Ba8Sr8Ca7GdMo8O47N in P1 was studied in r2SCAN, where its shear modulus equals 58 GPa and its Young modulus equals 150 GPa.